First-principles data

According to DFT (r2SCAN), YPt2B2 [C2/c, monoclinic] has a formation energy per atom of -0.83 eV per atom.

According to DFT (r2SCAN), CoRu3As8 [P2/m] has a formation energy per atom of -0.39 eV per atom.

According to DFT (r2SCAN), RbK2LiPb4 [Cmcm, orthorhombic] has a formation energy per atom of -0.38 eV per atom.

At the DFT (r2SCAN) level, ErNiGa [Pnma, orthorhombic] shows a formation energy per atom of -0.69 eV per atom.

According to r2SCAN+rVV10, SbTe3 [Pmmm, orthorhombic] has a formation energy per atom of 0.03 eV per atom.

According to r2SCAN+U, PuMoO6 [P2_1/c, monoclinic] has a formation energy per atom of -2.29 eV per atom.

At the r2SCAN+rVV10 level, HoYSe2Br2 [Pmm2, orthorhombic] shows a formation energy per atom of -2.17 eV per atom.

According to r2SCAN+U+rVV10, CsMgMn2Cl8 [P-3] has a formation energy per atom of -1.68 eV per atom.

According to r2SCAN+U, AcV3(BO3)4 [R3, rhombohedral] has a formation energy per atom of -2.81 eV per atom.

According to DFT (r2SCAN), Sr2Au4Ge3Si [P-4m2] has a formation energy per atom of -0.49 eV per atom.

According to DFT (r2SCAN), Zr7In3 [C2/m, monoclinic] has a formation energy per atom of -0.29 eV per atom.

At the DFT (r2SCAN) level, CaCuSi [I4_1md, tetragonal] shows a formation energy per atom of -0.42 eV per atom.

According to DFT (r2SCAN), Ba9PdPt3 [P2_1/m, monoclinic] has a formation energy per atom of -0.56 eV per atom.

According to r2SCAN+U, Sr3TiMoO7 [Imm2, orthorhombic] has a formation energy per atom of -3.05 eV per atom.

At the DFT (r2SCAN) level, beta-K2SO4-type K2SeO4 shows a formation energy per atom of -1.55 eV per atom. Experiment gives it a formation enthalpy of -1121.3 kJ/mol (298.15 K, reaction calorimetry).

According to DFT (r2SCAN), TlAg(SeO3)2 [C2/c] has a formation energy per atom of -0.72 eV per atom.

According to r2SCAN+U, Ni3Mn(PO4)4 [Pm, monoclinic] has a formation energy per atom of -1.93 eV per atom.

According to DFT (r2SCAN), TaW2 [Cmcm, orthorhombic] has a formation energy per atom of -0.11 eV per atom.

At the DFT (r2SCAN) level, Sc2Pt4GaSi [Amm2, orthorhombic] shows a formation energy per atom of -1.16 eV per atom.

At the r2SCAN+U+rVV10 level, C2H9FeNO7P2 [P-1, triclinic] shows a formation energy per atom of -1.16 eV per atom.

At the DFT (r2SCAN) level, Ag3Au4 [Immm, orthorhombic] shows a formation energy per atom of -0.07 eV per atom.

According to DFT (r2SCAN), CoV3S8 [P6_3mc, hexagonal] has a formation energy per atom of -0.81 eV per atom.

According to DFT (r2SCAN), KNa2InF6 [R3, rhombohedral] has a formation energy per atom of -2.94 eV per atom.

At the DFT (r2SCAN) level, CaLaB12 [P4/mmm, tetragonal] shows a formation energy per atom of -0.55 eV per atom.